{"compound": "NbAl₂O₅", "space_group": "P1̄, #2", "method": "DFT (r2SCAN)", "magnetic moment [μB/atom]": 0.0}